Simulation summary

Formula	Symmetry	Functional	Remark	Result
orthorhombic Ca3Fe2O5	Immm	r2SCAN meta-GGA	doubtful: two programs disagree under PBEsol	c-axis lattice parameter 19.91 Å
orthorhombic BaSnSeTe	Pmm2	OFR2	-	formation energy -1.14 eV/atom
tetragonal Ca2LaInN	P4/mmm	rev-vdW-DF2	-	volume 25.0 Å³/atom
orthorhombic NbMo	Cmmm	LAK	-	theoretical E_gap 0.00 eV